DFT results

A 2D form of LuTlPI (two layers, turned 180°, Tl over I) was studied in hybrid DFT (HSE06) (remark: doubtful: the run may have ended in a false, metastable or unconverged electronic or spin state), where its calculated smallest direct gap equals 2.923 eV. A sheet of InTe (two layers, turned 180°, Te over In) was studied in HSE06@PBE, where its calculated smallest direct gap equals 1.683 eV. Within PBE+D3(BJ), a 2D form of SiSSe (two layers, parallel, Se over S) is found to have a calculated smallest direct gap of 1.093 eV. Within RPBE, a 2D form of Zn2PBr is found to have a calculated smallest direct gap of 0.485 eV. Within HSE06@PBE, a 2D form of Al2TeSe is found to have a calculated smallest direct gap of 2.655 eV. A 2D form of PbSe (two layers, parallel, Pb over Se) was studied in WC, where its calculated smallest direct gap equals 0.669 eV. Within rev-vdW-DF2, a sheet of InGaS2 (two layers, parallel, S over S) is found to have a calculated smallest direct gap of 1.552 eV. Within PBE+D3(BJ), a 2D form of Sb2Se3 (two layers, turned 180°, Se over a deeper Se) is found to have a calculated smallest direct gap of 0.373 eV. Within HSE06@PBE, a sheet of BiSbTe3 (two layers, turned 180°, Te over Te) is found to have a calculated smallest direct gap of 1.151 eV. Within r²SCAN+D3(BJ), a 2D form of InS (two layers, parallel, S over In) is found to have a calculated smallest direct gap of 1.792 eV. A 2D form of Ga2TeSe (two layers, turned 180°, Se over a hollow) was studied in HSE06@PBE, where its calculated smallest direct gap equals 1.568 eV. A 2D form of InGaSeTe (two layers, parallel, Se over a hollow) was studied in PBE0@PBE, where its calculated smallest direct gap equals 1.445 eV. A 2D form of WTe2 (two layers, parallel, Te over Te) was studied in SCAN, where its calculated smallest direct gap equals 1.177 eV. Within HSEsol, a 2D form of CdBr2 (two layers, turned 180°, Br over a deeper Br) is found to have a calculated smallest direct gap of 4.206 eV. A 2D form of MoSeTe (two layers, parallel, Te over Mo) was studied in DFT (r2SCAN), where its calculated smallest direct gap equals 0.777 eV. A 2D form of Bi2S3 (two layers, parallel, S over S) was studied in HSE06@PBE, where its calculated smallest direct gap equals 1.662 eV.